r2SCAN predicts that Mg5ZrAu4 in P4/mmm, no. 123 has a nearest neighbours (Mg–Au) of 2.80 Å and a nearest neighbours (Mg–Zr) of 3.21 Å.

r2SCAN gives Hf3Co2Au in P4/mmm, no. 123 a states at Fermi level with spin-orbit coupling of 0.62 per eV per atom.